Computed values

| crystal | symmetry | case | method | result |
|---|---|---|---|---|
| Si11C | Cm | shear strain of +1.5% between the [010] and [001] directions | r2SCAN | average nearest-neighbor distance ⟨d_NN⟩ 2.204 Å; shortest center-to-vertex distance in the Si coordination polyhedron 1.977 Å; distance from Si to its farthest first-shell neighbor 2.442 Å |
| GeSiO4 | I41md | +1% axial strain along [110] at fixed cross-section | PBEsol | average nearest-neighbor distance ⟨d_NN⟩ 1.792 Å; shortest center-to-vertex distance in the Si coordination polyhedron 1.769 Å; distance from Si to its farthest first-shell neighbor 1.874 Å |
| WCrSi4 | Cmmm | (001) biaxial strain, ε_∥ = +1.6%, ε_⊥ = 0 | LDA | average nearest-neighbor distance ⟨d_NN⟩ 2.539 Å; shortest center-to-vertex distance in the Si coordination polyhedron 2.506 Å; distance from Si to its farthest first-shell neighbor 2.637 Å |
| Sr2ZrSnO6 | I4/m | constrained to the Sr2TiSnO6 lattice | PBEsol | average nearest-neighbor distance ⟨d_NN⟩ 2.111 Å; ⟨d⟩ from the Zr site to its 6 NNs 2.032 Å |